fluorinated monoclinic ZrO2(-111), with 18.0 F per nm², band of the Zr-F stretch of F bonded to two Zr (mixed with the antisymmetric Zr-F stretch of F bonded to three Zr; skeletal bend at Zr bonded to five F and three O; 6 modes per cell), 1.3 nm² cell by r2SCAN+rVV10 (remark: such values missed their lab check in r2SCAN+rVV10; less sure, as it couples to atoms that were held) => harmonic wavenumber of the band's lowest mode 530 cm-1, harmonic wavenumber of the band's highest mode 554 cm-1, harmonic wavenumber (as seen by a field normal to the surface) 545 cm-1, harmonic wavenumber (as seen by a field parallel to the surface) 537 cm-1
hydroxylated monoclinic HfO2(-111), with 2.3 terminal OH and 2.3 bridging OH per nm², band of the symmetric C-H stretch of CH3 bonded to Si (3 modes per cell) at the reacting site after the step O-H* + SiMe3Cl → O-SiMe3* + HCl, 1.3 nm² cell by r2SCAN+rVV10 (remark: such values missed their lab check in r2SCAN+rVV10; the product may have lower forms) => harmonic wavenumber of the band's lowest mode 2971 cm-1, harmonic wavenumber of the band's highest mode 3009 cm-1
α-cristobalite SiO2(101) with 4.9 single silanols per nm², band of the antisymmetric C-H stretch of CH3 bonded to C (2 modes per cell) at the reacting site after the step O-H* + Ru(EtCp)(dmpd) → O-Ru(EtCp)* + Hdmpd (dmpd = 2,4-dimethylpentadienyl), 1.6 nm² cell by r2SCAN+rVV10 (remark: such values missed their lab check in r2SCAN+rVV10; the product may have lower forms) => harmonic wavenumber of the band's lowest mode 3095 cm-1, harmonic wavenumber of the band's highest mode 3104 cm-1
otherwise hydrogen-covered silicon (110) face, band of the bend of SiH bonded to three Si (4 modes per cell) at the reacting site before the step Cl* + H* → HCl(g) (at two bonded surface atoms (Si-Cl and Ge-H)), 1.3 nm² cell by r2SCAN+rVV10 => harmonic wavenumber of the band's lowest mode 609 cm-1, harmonic wavenumber of the band's highest mode 642 cm-1
β-Si3N4(0001) covered with NH2 (6.0 nm⁻²) and NH (6.0 nm⁻²), band of the umbrella of CH3 bonded to Si (2 modes per cell) at the reacting site after the step N-H* + SiMe3Cl → N-SiMe2Cl* + CH4, 1.5 nm² cell by r2SCAN+rVV10 (remark: such values missed their lab check in r2SCAN+rVV10; the product may have lower forms) => harmonic wavenumber of the band's lowest mode 1261 cm-1, harmonic wavenumber of the band's highest mode 1267 cm-1, harmonic wavenumber (as seen by a field normal to the surface) 1267 cm-1, harmonic wavenumber (as seen by a field parallel to the surface) 1262 cm-1
amorphous Al2O3 surface carrying 7.2 × 10¹⁴ OH/cm², band of the antisymmetric Si-C stretch of CH3 bonded to Si (mixed with the rock of CH3 bonded to Si; 2 modes per cell) at the reacting site after the step O-H* + SiMe3(NMe2) → O-SiMe3* + HNMe2, 1.1 nm² cell by r2SCAN+rVV10 (remark: such values missed their lab check in r2SCAN+rVV10; one small patch, and a learned potential made the glass; the product may have lower forms) => harmonic wavenumber of the band's lowest mode 679 cm-1, harmonic wavenumber of the band's highest mode 685 cm-1
otherwise hydrogen-covered germanium (110) face, band of the bend of GeH bonded to three Ge (4 modes per cell) at the reacting site before the step GeH3* → GeH* + H2(g) (at two bonded surface atoms (Ge-GeH3 and Ge-H)), 1.4 nm² cell by r2SCAN+rVV10 => harmonic wavenumber of the band's lowest mode 562 cm-1, harmonic wavenumber of the band's highest mode 577 cm-1
(10-10) surface of AlN with one NH2 group bonded to each outermost aluminum and one hydrogen atom to each outermost nitrogen, band of the rock of CH3 bonded to C (mixed with the rock of CH2 bonded to C and N; the 3rd highest in wavenumber of 3 such; 2 modes per cell) at the reacting site after the step N-H* + Hf(NEtMe)4 → N-Hf(NEtMe)3* + HNEtMe, 0.9 nm² cell by r2SCAN+rVV10 (remark: noisy force constants; the product may have lower forms) => harmonic wavenumber of the band's lowest mode 787 cm-1, harmonic wavenumber of the band's highest mode 802 cm-1
Co(0001), with a full layer of H in fcc hollows, band of the in-plane vibration of H bonded to three Co (the 4th highest in wavenumber of 4 such; 6 modes per cell), 0.8 nm² cell by r2SCAN+rVV10 (remark: such values missed their lab check in r2SCAN+rVV10) => harmonic wavenumber of the band's lowest mode 922 cm-1, harmonic wavenumber of the band's highest mode 936 cm-1
clean Ru(0001), band of the bend of CH bonded to two C and Ru (mixed with the bend of NH bonded to C and Ru; C-C stretch of CH bonded to two C and Ru; the 4th highest in wavenumber of 7 such; 3 modes per cell) at the reacting site after the step aniline → NHPh* + H* (aniline dissociates at a bond to H), 1.0 nm² cell by r2SCAN+rVV10 (remark: such values missed their lab check in r2SCAN+rVV10; the product may have lower forms) => harmonic wavenumber of the band's lowest mode 1115 cm-1, harmonic wavenumber of the band's highest mode 1151 cm-1
hydroxylated bixbyite Y2O3(111), with 3.1 bridging OH per nm², band of the O-H stretch of OH bonded to three Y (6 modes per cell), 1.9 nm² cell by r2SCAN+rVV10 (remark: such values missed their lab check in r2SCAN+rVV10) => harmonic wavenumber of the band's lowest mode 3806 cm-1, harmonic wavenumber of the band's highest mode 3812 cm-1
hydroxylated MgO(111), with 13.1 bridging OH per nm², band of the bend of OH bonded to three Mg (6 modes per cell) at the reacting site after the step O-H* + MoO2Cl2 → O-MoO2Cl* + HCl, 0.9 nm² cell by r2SCAN+rVV10 (remark: such values missed their lab check in r2SCAN+rVV10; the product may have lower forms; less sure, as it couples to atoms that were held) => harmonic wavenumber of the band's lowest mode 681 cm-1, harmonic wavenumber of the band's highest mode 727 cm-1
hydroxylated (0001)-oriented wurtzite ZnO surface with 5.6 × 10¹⁴ bridging OH/cm², band of the antisymmetric deformation of CH3 bonded to Si (6 modes per cell) at the reacting site after the step O-H* + SiMe3(NMe2) → O-SiMe3* + HNMe2, 1.1 nm² cell by r2SCAN+rVV10 (remark: such values missed their lab check in r2SCAN+rVV10; the slab has an unscreened polarization field; the product may have lower forms) => harmonic wavenumber of the band's lowest mode 1432 cm-1, harmonic wavenumber of the band's highest mode 1463 cm-1
Si0.5Ge0.5(100), with OH on each dimer's Si and H on its Ge, on alternate sides of the row, band of the bend of GeH bonded to three Si (mixed with the bend of GeH bonded to two Ge and Si; 2 modes per cell), 1.2 nm² cell by r2SCAN+rVV10 (remark: one random arrangement of the alloy) => harmonic wavenumber of the band's lowest mode 549 cm-1, harmonic wavenumber of the band's highest mode 574 cm-1